DFT results

We ran PBEsol+DMFT on Ge1 Ni7 (P-6m2, no. 187) ((0001)-plane biaxial strain: +3.6%, cell clamped out of plane) and found that its largest persistent d-electron local moment in the paramagnet is 0.370 Bohr magnetons, its maximum instantaneous local moment of a d shell is 1.046 Bohr magnetons and its mass enhancement m*/m is 2.145. We ran PBEsol+DMFT on MnSn2 (manganese distannide) (I4/mcm, no. 140) (+2.4% uniaxial strain parallel to [001]) and found that its largest persistent d-electron local moment in the paramagnet is 2.265 Bohr magnetons and its maximum instantaneous local moment of a d shell is 2.807 Bohr magnetons. We ran PBEsol+DMFT on HfMn3Li8 (P3m1) (remark: not the ground state) and found that its largest persistent d-electron local moment in the paramagnet is 3.887 Bohr magnetons and its maximum instantaneous local moment of a d shell is 3.925 Bohr magnetons. When C1 Ga1 Mo1 Ti1 (P-3m1, no. 164) is calculated with PBEsol+DMFT, the largest persistent d-electron local moment in the paramagnet is 0.085 Bohr magnetons, the maximum instantaneous local moment of a d shell is 1.743 Bohr magnetons and the mass enhancement m*/m is 1.100.